Calculated properties

| compound | case | functional | remark | defect-induced initial-state Zr 3d CLS of a single atom at 1.9 Å from the centre of the defect [eV] | defect-induced initial-state Zr 3d CLS of a single atom at 2.1 Å from the centre of the defect [eV] | defect-induced initial-state O 1s CLS of a single atom at 2.1 Å from the centre of the defect [eV] | defect-induced initial-state Ti 2p CLS of a single atom at 2.1 Å from the centre of the defect [eV] | defect-induced O 1s BE shift without final-state effects (one atom 2.2 Å from the defect center, lower signed value of the 2 site types there) [eV] | defect-induced chemical shift of the oxygen 1s binding energy (initial state, one atom, higher-valued of 2 environments at 2.2 Å from the defect centre) [eV] |
|---|---|---|---|---|---|---|---|---|---|
| orthorhombic Hf0.5Zr0.5O2 between TiN(111) electrodes with 5.6 more O per nm² | interstitial H (2.2 Å into the orthorhombic Hf0.5Zr0.5O2 from the electrode's outer plane that the polarization points away from; nearest its centre are H at 0.0 Å, Zr at 1.9 Å and Zr at 2.1 Å) in a stack | PBEsol on r2SCAN geometries | atoms' shifts narrowly missed their lab check; one small model of the interface; the oxide has a head-to-head domain wall | -0.39 | -0.16 | -0.15 | 0.13 | -0.07 | -0.01 |